DFT results

LiSmO2 (Pnma, no. 62), U: 5, valence: 3 by r2SCAN+U, with Sm³⁺ and U = 5 eV → position of the highest filled 4f level by r2SCAN+U -2.9 eV, position of the lowest empty 4f level by r2SCAN+U 3.1 eV
O4N3H9S2 (P1, no. 1) by r2SCAN meta-GGA → magnetic moment 0.00 μB per atom
Cs3BO3 (Cmcm) by GGA-PBE → density 4.09 g/cm³, energy above competing phases -112 meV/atom, cohesive energy 4.41 eV/atom
Tl2HfF6 (C2/c) by an optimally tuned hybrid (PBE-based) → tuned share of exact exchange at short range 56.9 %, spread of the Wannier function that it's tuned on 2.02 Å²
LaMgAl (210) (Pnma, no. 62) by r2SCAN meta-GGA → work function 3.51 eV
Ti3AsH (Cmcm, no. 63) by PBEsol+DMFT at 600 K with a fixed double counting, paramagnetic → paramagnet's gap by DMFT 0.0 eV, mass enhancement by DMFT 1.2, electronic heat capacity coefficient γ by DMFT, per formula unit 8.5 mJ/(mol K²), largest instantaneous local moment along one axis by DMFT 1.66 μB, paramagnet's largest lasting local moment along one axis by DMFT 0.2 μB
KScO2 (R-3m, no. 166) by r2SCAN+rVV10 → density 3.57 g/cm³, energy above competing phases -126 meV/atom, cohesive energy 5.80 eV/atom; vs experimental value: density = 3.46 g/cm³ (α-NaFeO2 type, powder)
Y2Mg7S10 (C2/m) by HSE06 hybrid DFT → magnetic moment 0.00 μB per atom
Ba2Cd3Bi4 (Cmce) by r2SCAN+rVV10 → density 8.49 g/cm³, energy above competing phases -2 meV/atom, cohesive energy 2.67 eV/atom, states at Fermi level 0.32 per eV per atom
BaPd2Zn (R-3m, no. 166) by r2SCAN meta-GGA → density 8.46 g/cm³, energy above competing phases 33 meV/atom, cohesive energy 3.53 eV/atom, states at Fermi level 0.35 per eV per atom
LiNbN2 (P2_1/m, no. 11) by r2SCANh → theoretical band gap 2.14 eV
SrPa2O6 (P-3m1, no. 164) by r2SCAN meta-GGA → electronic permittivity by r2SCAN 4.77